Compound, Space group, Case, Functional, Remark, Result
Zr4NiGa, P4/mcc, -, PET-OMat-S (machine-learned potential), -, lowest optical phonon frequency at Γ (imaginary shown as negative) 87.43 cm⁻¹
ZrSnSe4, P2/c, "atomically thin sheet, 1 monolayer", r²SCAN+D3(BJ), -, cleaving energy 0.30 J m-2
SnSi3O8, C2, "point defect V_O (q = 0) (site 1 of 4), 24-site supercell, all Δμ = 0 relative to the elemental phases", r2SCAN, doubtful, formation energy 5.41 eV
NiNbGe2, P4/nmm, -, HSE06, -, mean density of states in a window of roughly ±0.4 eV centred on EF 0.268 states/eV per atom; spin polarization near EF -26.30 %; maximum atom-resolved spin moment 0.589 μ_B